With r²SCAN+D3(BJ), we obtain for ordered AuBr1.5Cl0.5 (Pm) a shortest Br–X distance (X in the first shell) of 2.556 Å and a maximum first-shell bond length around bromine of 2.559 Å.
Calculations on Y4ZrScZn6 (C2/m) with PBEsol yield a wavenumber of the lowest-lying optical phonon at the Brillouin zone centre (negative if imaginary) of 66.06 1/cm.